Simulation summary

crystal & space group & theory & remark & K/G & speed of sound (longitudinal) [km/s] & vt [km/s] & average sound velocity [km/s] & Debye temperature θD [K] & κL,min [W/(m·K)] \\
\hline
In4GaSn2 & R-3m & r2SCAN & metallic, and in good metals electrons carry most of the heat & 4.60 & 2.91 & 1.19 & 1.35 & 133 & 0.32 \\
MgTi2MnIr2Ga2 & P-4m2 & r2SCAN & metallic, and in good metals electrons carry most of the heat & 3.04 & 4.96 & 2.37 & 2.67 & 324 & 0.90 \\
Sr₂In₂Ga & C2/m, monoclinic & r2SCAN & metallic, and in good metals electrons carry most of the heat & 1.59 & 3.61 & 2.11 & 2.34 & 224 & 0.45 \\
CuAsOSe & P2₁, monoclinic & r2SCAN & - & 1.54 & 2.97 & 1.75 & 1.94 & 218 & 0.51 \\
MgAlCrS₄ & Imma, orthorhombic & r2SCAN & - & 2.27 & 6.90 & 3.64 & 4.06 & 455 & 1.1 \\
MgAl2SiN4 & I-42m & r2SCAN & - & 1.67 & 10.6 & 6.12 & 6.80 & 925 & 2.7 \\
C₃₂H₂₈MnO₁₀ & P1̄, triclinic & r2SCAN+rVV10 & - & 2.39 & 4.56 & 2.36 & 2.64 & 371 & 1.1 \\
Mg₄In₇Al & P3̄m1, trigonal & r2SCAN & metallic, and in good metals electrons carry most of the heat & 3.71 & 3.40 & 1.51 & 1.71 & 178 & 0.44 \\
Tm₂Ni₁₂P₇ & P6̄, hexagonal & r2SCAN & metallic, and in good metals electrons carry most of the heat & 2.43 & 5.97 & 3.08 & 3.44 & 447 & 1.3 \\
HfAuIn & F4̄3m, cubic & r2SCAN & - & 2.10 & 4.09 & 2.21 & 2.47 & 261 & 0.60 \\
RuOCl₂ & Immm, orthorhombic & r2SCAN+rVV10 & - & 1.46 & 4.94 & 2.96 & 3.27 & 371 & 0.87 \\
Ca₄MgCu & F4̄3m, cubic & r2SCAN & metallic, and in good metals electrons carry most of the heat & 2.29 & 4.43 & 2.33 & 2.60 & 244 & 0.50 \\